Calculated properties

r2SCAN predicts that H_O in a-InTiO (In:Ti = 5:1) (average over sites) (remark: a learned potential made the glass; not checked against measurements; in r2SCAN it would probably ionise first at some sites) has a smallest single-jump barrier for metal-bonded H to form a hydroxyl group, charge state +1 of 1.11 eV and a smallest activation energy for an elementary H jump between metal cations, charge state +1 of 1.41 eV.
RPBE ΔSCF on r2SCAN+rVV10 geometries predicts that a Br atom (in Br3Ti; bonded to Ti, and to Ni of the surface; one of 2 alike) of reacted TiBr4 (split into Br3Ti (on Ni and Si) and Br (on Si)) on bare NiSi(010), in the setting Pnma, whose b is the shortest axis (coverage 0.89 per nm²) (remark: not checked against measurements; the thin slab distorts; the surface is metastable, as it has a lower form; other products may be lower) has a Br 3d5/2 binding energy shift relative to Br bonded to Ti in gas-phase TiBr4 (work function of the adsorbate-free surface added) of -2.39 eV.
r2SCAN predicts that a Si dangling bond (backed by three Si) with added Cl near the interface of HfSiO4 on Si(001) (0.7 Å into the Si from interface 1, the upper (001) face of Si against HfSiO4) (remark: one site in one model; shallow levels aren't counted; a lower structure may be missing) has a stable charge state throughout the Si band gap of 0.00 e.
HSE06 gives an O-vacancy defect close to the HfO2-on-InP(001) interface (InP termination: In) (2.1 Å into the amorphous HfO2 from interface 1, the upper cation-terminated (001) face of InP against HfO2, at a site bonded to 3 Hf) (remark: one site in one model; one charge is only metastable; includes a wider rearrangement of the stack; not converged with the cell's size; a lower structure may be missing; this method missed its lab check) an ε(+2/+1) − E_VBM, InP of 4.16 eV, a distance below the InP CBM of the Fermi level at which charge states +2 and +1 have equal formation energy of -2.84 eV, an E_t − E_v (+2/+1), a-HfO2 of 5.88 eV and an energy from the +2/+1 transition level up to the amorphous HfO2 CBM of -0.33 eV.
rev-vdW-DF2//r2SCAN+rVV10 gives the reaction HBr(g) → Br(surface) + 1/2 H2(g) on clean InP(110) surface after uptake of 5.4 Br atoms/nm² (surface unit cell of 1.47 nm²) (remark: r2SCAN+rVV10 missed its lab check on metals; a rebuilt layer, which a real surface needn't reach) an average ΔE of reaction over the coverage range from zero to the present coverage of -1.14 eV.
PBEsol predicts that antipolar orthorhombic (Pbca) Hf0.5Zr0.5O2 with Ba on 3.12% of the cation sites and compensating vacancies on 1.56% of the O sites (clamped to the polar phase's (111) plane at 0% biaxial strain, in its own lowest orientation, one quasi-random Zr16Hf15BaO63 cell) (remark: not checked against measurements) has a minimum pseudocubic lattice parameter of 5.026 Å, an intermediate pseudocubic lattice parameter of 5.093 Å and a longest pseudocubic lattice constant of 5.260 Å.
optB88-vdW//rev-vdW-DF2 gives HCOOH adsorbed on the (10-15) surface of ruthenium precovered with 1.2 dmpd per nm² (1.69 nm² cell, dmpd: 2,4-dimethylpentadienyl) (remark: the same calculation in rev-vdW-DF2 missed its lab check on clean surfaces; an adsorbed state may be short-lived; the clean surface's cell may differ in width) an adsorption energy relative to that on the clean surface (positive = destabilized) of -0.03 eV.
r2SCAN+rVV10 predicts that RuCp2 adsorbed on GaN(0001), with H on three in four of the top Ga atoms (coverage 0.95 per nm², intact) (remark: the slab has an unscreened polarization field; a bond of the surface opens) has a shortest interfacial C-Ga bond, adsorbate C to substrate Ga of 2.31 Å, a largest change in C–C bond distance upon adsorption of 0.034 Å, a largest adsorption-induced change in Ru-C bond length of -0.033 Å and a largest adsorption-induced change in C-H bond length of 0.018 Å.
rev-vdW-DF2 predicts that the surface reaction CH(ad) → C(ad) + H(ad) on Ir(111) with coadsorbed oxygen at 9.7 atoms/nm² (1.03 nm² surface supercell) (remark: not checked against measurements; the layer rearranges into a higher form than its reference, and a lower one may exist; the search may have missed a lower arrangement of the layer) has a ΔE of reaction with adsorbates at infinite separation of 1.53 eV.
r2SCAN+rVV10 gives monoclinic P21/c ZrO2 with 3.12% Ca substitution on the cation sublattice and, on the O sublattice, 1.56% charge-compensating plus 3.12% uncompensated vacancies (fully relaxed Zr31CaO61 supercell, one special quasi-random structure) a mean interatomic distance from Ca to its bonded neighbors of 2.288 Å and a mean interatomic distance from Zr to its bonded neighbors of 2.139 Å.
HSE06 on r2SCAN+rVV10 geometries predicts that 2H-WSe2 (space group P63/mmc) with O replacing 2.08% of the Se atoms (6.7×10²⁰ cm⁻³) (layered bulk, neutral dopants in a periodic supercell, undoped r2SCAN+rVV10 lattice parameters, without SOC) (remark: not checked against measurements) has a ratio of doped to pristine conduction band velocity where E_F would lie with one electron per dopant, corrected for the array's zone folding of 0.96, a conduction-band spectral weight after unfolding, at the energy one electron per impurity atom would reach of 92 %, a proportion of conduction-band wavefunction weight on O sites at E_F assuming one electron per dopant of 0.2 % and a projected weight of the undoped conduction band on the atom to be replaced, at the level one electron per dopant would reach of 0.5 %.
DD-PBE0 on HSE06 geometries gives the F_O–P_Si complex in zircon (ZrSiO4) (charge -1, spin 1/2, about C1 symmetry, nucleus: Zr with 1 F at 2.10 Å and 7 O at 2.17 to 2.33 Å, 3.47 Å from the atom with the most spin) (remark: hardly checked against measurements for such a metal; this charge is never the stable one; much of the isotropic part may be the PAW potential's error; the isotropic part is numerically unsure by about 3 MHz; the orbital term is left out, and may be large; the isotropic part lacks core polarization) a ⁹¹Zr Fermi contact term A_iso of 43.4 MHz.
HSE06 on r2SCAN geometries predicts that an O atom (bonded to 3 In and 1 Zn at 1.97 to 2.27 Å) in amorphous In-Zn oxide (In:Zn = 2:1) (defect-free, quenched sample 4) (remark: such values missed their lab check; a learned potential made the glass) has an oxygen-17 quadrupolar coupling C_Q of -2.24 MHz.
RPBE + defect scattering theory gives an added La atom in Al2La in Fd-3m (in an Al site, the original Al pushed off it) (remark: not checked against measurements; less reliable, as a host atom has left its site) a specific residual resistivity (dilute limit) of 76.3 μΩ cm per at.%.
HSE06 predicts that Sc on C's site in 4H-SiC in P63mc (4H polytype, hexagonal (h) C site, charge +3, 2 unpaired electrons, Sc relaxed off the site, like an interstitial beside a vacancy) (remark: from a small supercell, whose images affect the defect strongly) has a Sc–C distance for the 2 nearest C atoms among the neighbors of Sc and of its initial site of 2.17 Å, a longitudinal force constant between Sc and each of the 2 nearest C atoms neighboring it or its starting site of 8.1 eV/Å², an interatomic distance between Sc and the closest of the silicon atoms neighboring it or its unrelaxed position of 2.31 Å, a Sc–Si bond-stretching force constant (closest Si atom among the neighbours of Sc and of its original site) of 14.2 eV/Å², a scandium–carbon separation for the 3rd to 4th closest C atoms in the combined coordination environment of Sc and its starting site of 2.42 Å and a longitudinal spring constant between scandium and its 3rd through 4th nearest carbon atoms among the neighbors of its relaxed and initial positions of 2.4 eV/Å².
optB86b-vdW predicts that AbA BcB-stacked Janus bilayer MoSSe (Se-Mo-S/S-Mo-Se) (with -4% biaxial strain applied, stacking notation starts at the bottom, capitals mark anions) (remark: not checked against measurements; sensitive to the choice of valence shells) has an interlayer distance between facing atomic planes of 3.060 Å.
HSE06 predicts that C on Si's site near the interface of SiO2 on the polar faces of 4H-SiC (5.2 Å into the amorphous SiO2 from interface 2, the C face, (000-1), of 4H-SiC against SiO2, at a site bonded to 4 O) (remark: one site in one model) has a total spin magnetization in charge state 0 of 0.00 μ_B, a shortest bond distance from the C atom, to a neighbouring O, charge state 0 of 1.371 Å and a partial charge of the carbon atom from intrinsic atomic orbitals, charge state 0 of 0.83 e.
HSE06 predicts that vanadium (V, which isn't a vacancy) on Ta's site in ferroelectric LiTaO3 in R3c has a d_min(V–O), q = +4 of 1.65 Å, a Δr(V) from the lattice site, q = +4 of 0.65 Å, a d_min(V–O), q = +3 of 1.69 Å, a Δr(V) from the lattice site, q = +3 of 0.60 Å, a d_min(V–O), q = +2 of 1.69 Å and a Δr(V) from the lattice site, q = +2 of 0.36 Å.
r2SCAN on HSE06 geometries gives Sc on Al's site next to a vacancy of N in wurtzite AlN in P63mc (charge +2, spin 1/2, about Cs symmetry, nucleus: N with 4 Al at 1.84 to 1.93 Å, 3.55 Å from the atom with the most spin, mean of 2 alike) (remark: in a test radical the isotropic part was over 25% off the all-electron value) an isotropic hyperfine parameter A_iso of ¹⁴N of 6.14 MHz and a dipolar hyperfine coupling T of ¹⁴N (A∥ = A_iso + 2T) of 1.19 MHz.
HSE06 predicts that Ca on Y's site next to Hf on Y's site in cubic Y2O3 in Ia-3 (charge +1, spin 1/2, on the Y site with 6 O at a mean 2.28 Å and the Y site with 6 O at a mean 2.28 Å, about C1 symmetry, nucleus: O with 3 Y at 2.24 to 2.29 Å and 1 Ca at 2.35 Å, 2.95 Å from the atom with the most spin) has a smallest-magnitude principal value of the ¹⁷O hyperfine tensor of 1.67 MHz, an oxygen-17 hyperfine interaction tensor eigenvalue with the middle absolute value of 1.71 MHz, a largest-magnitude principal value of the ¹⁷O hyperfine tensor of -12.1 MHz and a core-polarization contribution to the ¹⁷O isotropic hyperfine coupling constant of 3.77 MHz.
HSE06 on r2SCAN geometries gives an In atom (bonded to 5 O; 2.82 Å from the defect) at an O vacancy with one H 2.8 Å away (charge -1; as H on metal; the missing O was bonded to 3 In; the metals nearest to the vacant site are In at 1.5 Å, In at 1.9 Å, In at 2.3 Å, In at 2.8 Å and In at 3.4 Å) in amorphous indium zinc oxide with an atomic In:Zn ratio of 5:1 (remark: such values missed their lab check, which had only other elements; a learned potential made the glass; metals trap two of the electrons, and in HSE06 such forms are almost never as stable as charge +1) a quadrupole coupling constant C_Q of ¹¹⁵In of 243 MHz.
r2SCAN+rVV10 gives polar orthorhombic (Pca21) Hf0.5Zr0.5O2 with Sc on 12.5% of the cation sites and W on 6.25% of the cation sites (stress-free, one quasi-random Hf13Zr13Sc4W2O64 cell, uniform polarization reversal with oxygen crossing the cation planes, through Pbcm) (remark: not checked against measurements) a polarisation switching barrier of 160.6 meV per formula unit, an energy of the switched state referenced to the as-built state, dopants staying on the same sites of 0.3 meV per formula unit and a spontaneous polarisation along c, taken as half the switched charge of 70.9 μC cm⁻².
r2SCAN molecular dynamics predicts that a recoiling Mo atom in moly disulfide (2H polytype, bonded to 6 S, 150-atom supercell at 0 K, r2SCAN+rVV10 lattice, recoil along [-1 0.73 0.27 -0.02], 55° off a bond direction, passing 0.8 Å from the Mo atom 3.1 Å ahead, single trajectory at 42.8 eV recoil) has a time of maximum potential energy of 93.5 fs, a PKA displacement at the potential energy maximum of 3.35 Å, a closest approach between any two molybdenum atoms in the cell of 1.66 Å, a d_min(Mo–S) reached in the cell of 1.83 Å and a closest approach between any two sulfur atoms in the cell of 1.79 Å.
r2SCAN gives indium diffusion via vacancies in zirconium disilicide in Cmcm (substitutional on the Si site, bound to V_Si, lattice parameters c < a < b) a q_Bader(In) at the transition state of -0.09 e, a transition-state indium magnetic moment of 0 μ_B, a saddle-point relaxation volume of 6.4 Å^3, a nearest indium-silicon distance at the transition state of 2.69 Å and a nearest indium-zirconium distance at the transition state of 2.88 Å.